GeSc2Te4 (I-4m2), (100) surface, 8.7 Å film | rSCAN | electron affinity: 4.20 eV